orthorhombic TiSiO₄ (titanium orthosilicate) [Cmmm], (100) surface plane, 12.5 Å thick layer | PBE | EA 6.26 eV
monoclinic TaNbO₅ [Pm] | HSE06@PBE | calculated maximum gap around the Fermi energy 3.638 eV | calculated E_gap (HOMO-LUMO) 3.638 eV
dhcp aluminum [P6₃/mmc] | PBEsol+D3(BJ) | calculated VBM–CBM gap 0.00 eV; vs experimental value: Al (phase not stated): band gap = 0 eV (a metal, no gap)
tetragonal ZnSO₄ (zinc sulphate) [I4̄], (100) surface plane, 5.0 Å thick layer | PBEsol | calculated minimum direct energy gap 4.295 eV